Computed values

PdCu2 (space group C2/m, no. 12), +1.2% uniaxial strain parallel to [100]; HSE06; volume 13.1 Å³ per atom